crystal; space group; system; functional; remark; result
TlSc3B; Pm-3m; P = 6 GPa; LDA; -; DOS near EF (about ±0.2 eV) 1.020 states/eV per atom
NbMoSSe3; P3m1; -; rSCAN; -; DOS near EF (about ±0.2 eV) 0.438 states/eV per atom
ordered TiSi0.5Ge0.5; Pmmm; (100) biaxial strain, ε = -1.2%; PBE; -; "DOS near EF (about ±0.2 eV) 0.601 states/eV per atom; strain energy 2.595 meV/atom; avg. in-plane stress (+ = tension) -2.293 GPa"
NbRh; Pmma; +1% uniaxial strain along [010]; PBEsol; -; "DOS near EF (about ±0.2 eV) 1.032 states/eV per atom; mean carrier speed at the Fermi energy 3.955 10⁵ m/s; strain energy 1.377 meV/atom; uniaxial stress σ (positive in tension) 2.676 GPa"
ordered Ba0.5Ca0.5Si2; P-3m1; -; PBEsol; -; DOS near EF (about ±0.2 eV) 0.282 states/eV per atom
Ni2TiCoGe4; Pm; (100) biaxial strain, ε = +2%; r2SCAN; -; DOS near EF (about ±0.2 eV) 0.445 states/eV per atom
Cu2Ir; I4/mmm; (110) biaxial strain, ε = -0.5%; AM05; -; "DOS near EF (about ±0.2 eV) 0.890 states/eV per atom; mean carrier speed at the Fermi energy 3.768 10⁵ m/s; strain energy 0.508 meV/atom; avg. in-plane stress (+ = tension) -1.309 GPa"
AlRe; P4/mmm; same cell size and shape as MnAl; PBEsol; -; "DOS near EF (about ±0.2 eV) 0.935 states/eV per atom; mean carrier speed at the Fermi energy 6.306 10⁵ m/s; elastic stiffness coefficient c11 343.5 GPa; elastic stiffness coefficient c12 404.4 GPa; elastic stiffness coefficient c13 374.7 GPa; elastic stiffness coefficient c33 189.3 GPa"
Ti3CN2; P-3m1; +1.5% biaxial (11-20) strain at constant perpendicular cell length; PBE; doubtful: the k-mesh, or the interpolation on it, may be too coarse; DOS near EF (about ±0.2 eV) 0.406 states/eV per atom
ReMoS4; P-6m2; -; rev-vdW-DF2; -; "DOS near EF (about ±0.2 eV) 0.591 states/eV per atom; spin polarisation in the vicinity of the Fermi level 8.94 %; largest on-site spin moment 0.239 μB"
NbCdSb2; P3m1; -; PBE; -; "DOS near EF (about ±0.2 eV) 0.934 states/eV per atom; mean carrier speed at the Fermi energy 2.400 10⁵ m/s"
Ti2VTa2C5; R-3m; +0.75% biaxial strain in the (0001) plane; PBEsol; doubtful: the k-mesh, or the interpolation on it, may be too coarse; DOS near EF (about ±0.2 eV) 0.350 states/eV per atom